| Crystal | Symmetry | System | Functional | Result |
|---|---|---|---|---|
| half-Heusler LuNiSb | - | external pressure of 2 GPa | PET-OMAD-S (machine-learned potential) | G_VRH 56.04 GPa; aggregate Young's modulus Y (VRH) 142.3 GPa; elastic tensor component C11 206.1 GPa; elastic tensor component C12 51.08 GPa; elastic tensor component C44 45.00 GPa; ν_VRH 0.269 |
| ZnSbO2I | P21/m | - | DFT (PBEsol) | G_VRH 18.96 GPa; aggregate Young's modulus Y (VRH) 49.25 GPa; ν_VRH 0.298; polycrystalline longitudinal elastic wave velocity vl 3.414 km s⁻¹; transverse acoustic velocity vT in polycrystalline form 1.830 km s⁻¹ |
| Y2InC | R-3m, no. 166 | - | SevenNet-l3i5 (machine-learned potential) | G_VRH 38.71 GPa; aggregate Young's modulus Y (VRH) 99.43 GPa; elastic tensor component C11 137.9 GPa; elastic tensor component C12 61.54 GPa; elastic tensor component C13 41.35 GPa; elastic tensor component C33 130.3 GPa |
| PtPdPb4 | P4/mmm, no. 123 | - | PET-OMAD-S (machine-learned potential) | G_VRH 15.78 GPa; aggregate Young's modulus Y (VRH) 43.67 GPa; elastic tensor component C11 83.30 GPa; elastic tensor component C12 61.01 GPa; elastic tensor component C13 44.65 GPa; elastic tensor component C33 98.56 GPa |
| Ag3In2 | P-3m1, no. 164 | - | MACE-MPA-0 (machine-learned potential) | G_VRH 13.00 GPa; aggregate Young's modulus Y (VRH) 36.26 GPa; elastic tensor component C11 76.98 GPa; elastic tensor component C12 53.01 GPa; elastic tensor component C13 36.42 GPa; elastic tensor component C33 110.2 GPa |
| ZrMoGe2Si2 | C2/m | - | PET-OMAD-S (machine-learned potential) | G_VRH 91.74 GPa; aggregate Young's modulus Y (VRH) 225.5 GPa; ν_VRH 0.229; polycrystalline longitudinal elastic wave velocity vl 6.149 km s⁻¹; transverse acoustic velocity vT in polycrystalline form 3.646 km s⁻¹; elastic-constant Debye temperature TD 481.3 K |
| La3Zn2Si | P4/mmm, no. 123 | - | SevenNet-l3i5 (machine-learned potential) | G_VRH 18.42 GPa; aggregate Young's modulus Y (VRH) 49.52 GPa; elastic tensor component C11 63.20 GPa; elastic tensor component C12 46.92 GPa; elastic tensor component C13 48.26 GPa; elastic tensor component C33 63.64 GPa |
| Sr2ZnGa3 | Pmm2, no. 25 | - | PET-OMAD-S (machine-learned potential) | G_VRH 22.60 GPa; aggregate Young's modulus Y (VRH) 57.30 GPa; ν_VRH 0.267; polycrystalline longitudinal elastic wave velocity vl 3.772 km s⁻¹; transverse acoustic velocity vT in polycrystalline form 2.126 km s⁻¹; elastic-constant Debye temperature TD 241.2 K |
| ordered Ge0.75Sn0.25O2 | P2/m, no. 10 | - | PET-OMAD-S (machine-learned potential) | G_VRH 120.9 GPa; aggregate Young's modulus Y (VRH) 305.6 GPa; ν_VRH 0.264; polycrystalline longitudinal elastic wave velocity vl 7.688 km s⁻¹; transverse acoustic velocity vT in polycrystalline form 4.354 km s⁻¹; elastic-constant Debye temperature TD 667.2 K |
| Cu2SiSe3 | Imm2, no. 44 | - | PET-OMat-S (machine-learned potential) | G_VRH 27.26 GPa; aggregate Young's modulus Y (VRH) 71.65 GPa; ν_VRH 0.314; polycrystalline longitudinal elastic wave velocity vl 4.447 km s⁻¹; transverse acoustic velocity vT in polycrystalline form 2.316 km s⁻¹; elastic-constant Debye temperature TD 278.1 K |
| Hg2SSe | I-42d | - | DFT (PBEsol) | G_VRH 15.02 GPa; aggregate Young's modulus Y (VRH) 41.35 GPa; elastic tensor component C11 66.33 GPa; elastic tensor component C12 50.36 GPa; elastic tensor component C13 50.48 GPa; elastic tensor component C33 66.10 GPa |
| Au4SnSb | C2/m, no. 12 | - | PET-OMAD-S (machine-learned potential) | G_VRH 11.20 GPa; aggregate Young's modulus Y (VRH) 32.43 GPa; ν_VRH 0.447; polycrystalline longitudinal elastic wave velocity vl 2.901 km s⁻¹; transverse acoustic velocity vT in polycrystalline form 0.897 km s⁻¹; elastic-constant Debye temperature TD 111.2 K |
| Zn3Ga3Sb2AsS3 | Cm, no. 8 | - | DFT (PBEsol) | G_VRH 33.67 GPa; aggregate Young's modulus Y (VRH) 85.61 GPa; Γ-point frequency of the computational cell's topmost phonon branch 310.1 cm-1; ZnGaAsS–ZnGaSbS mixing energy (R3m endmembers as reference) 2.551 meV/atom; ν_VRH 0.271; polycrystalline longitudinal elastic wave velocity vl 4.662 km s⁻¹ |
| Ga5AlP4As2 | P3m1 | - | PET-OMat-S (machine-learned potential) | G_VRH 40.46 GPa; aggregate Young's modulus Y (VRH) 99.92 GPa; elastic tensor component C11 120.6 GPa; elastic tensor component C12 34.69 GPa; elastic tensor component C13 27.59 GPa; elastic tensor component C33 144.6 GPa |
| Mg2HgO3 | C2/c, no. 15 | - | PET-OMat-S+D3(BJ) (machine-learned potential) | G_VRH 57.26 GPa; aggregate Young's modulus Y (VRH) 150.6 GPa; ν_VRH 0.315; polycrystalline longitudinal elastic wave velocity vl 5.390 km s⁻¹; transverse acoustic velocity vT in polycrystalline form 2.801 km s⁻¹; elastic-constant Debye temperature TD 416.2 K |
| BaMgCuAs2 | I-4m2 | - | PET-OMAD-S (machine-learned potential) | G_VRH 29.36 GPa; aggregate Young's modulus Y (VRH) 74.29 GPa; elastic tensor component C11 106.1 GPa; elastic tensor component C12 25.05 GPa; elastic tensor component C13 36.95 GPa; elastic tensor component C33 69.31 GPa |
| Ta4MoPd | P4/mmm, no. 123 | - | EAM (force field) | G_VRH 67.41 GPa; aggregate Young's modulus Y (VRH) 181.3 GPa; elastic tensor component C11 247.2 GPa; elastic tensor component C12 164.0 GPa; elastic tensor component C13 165.8 GPa; elastic tensor component C33 268.6 GPa |
| LaPdNiP2 | I-4m2, no. 119 | - | MACE-MPA-0 (machine-learned potential) | G_VRH 50.91 GPa; aggregate Young's modulus Y (VRH) 135.2 GPa; elastic tensor component C11 198.8 GPa; elastic tensor component C12 79.12 GPa; elastic tensor component C13 108.6 GPa; elastic tensor component C33 186.8 GPa |
| Zr4AgCu | Cmmm | - | MACE-MPA-0 (machine-learned potential) | G_VRH 39.19 GPa; aggregate Young's modulus Y (VRH) 104.9 GPa; ν_VRH 0.339; polycrystalline longitudinal elastic wave velocity vl 4.713 km s⁻¹; transverse acoustic velocity vT in polycrystalline form 2.328 km s⁻¹; elastic-constant Debye temperature TD 284.2 K |
| Rh4Cu | I4/m, no. 87 | - | PET-OMat-S (machine-learned potential) | G_VRH 108.1 GPa; aggregate Young's modulus Y (VRH) 278.7 GPa; elastic tensor component C11 334.8 GPa; elastic tensor component C12 155.9 GPa; elastic tensor component C13 170.8 GPa; elastic tensor component C33 319.2 GPa |
| ordered CdS0.2Se0.8 | I-4, no. 82 | - | PET-OMAD-S (machine-learned potential) | G_VRH 14.37 GPa; aggregate Young's modulus Y (VRH) 39.53 GPa; elastic tensor component C11 68.45 GPa; elastic tensor component C12 42.93 GPa; elastic tensor component C13 47.61 GPa; elastic tensor component C33 63.53 GPa |
| VNO5 | P4/nmm, no. 129 | - | PET-OMat-S+D3(BJ) (machine-learned potential) | G_VRH 37.61 GPa; aggregate Young's modulus Y (VRH) 97.22 GPa; elastic tensor component C11 255.3 GPa; elastic tensor component C12 147.6 GPa; elastic tensor component C13 24.65 GPa; elastic tensor component C33 53.85 GPa |
| ordered K0.5Rb1.5TlI3 | C2, no. 5 | - | DFT (PBEsol) | G_VRH 5.79 GPa; aggregate Young's modulus Y (VRH) 15.15 GPa; Γ-point frequency of the computational cell's topmost phonon branch 105.7 cm-1; K2TlI3–Rb2TlI3 mixing energy (Immm endmembers as reference) 0.684 meV/atom; ν_VRH 0.309; polycrystalline longitudinal elastic wave velocity vl 2.153 km s⁻¹ |
| SrMg5 | F-43m, no. 216 | - | PET-OMAD-S (machine-learned potential) | G_VRH 13.76 GPa; aggregate Young's modulus Y (VRH) 35.59 GPa; elastic tensor component C11 39.54 GPa; elastic tensor component C12 23.27 GPa; elastic tensor component C44 19.57 GPa; ν_VRH 0.293 |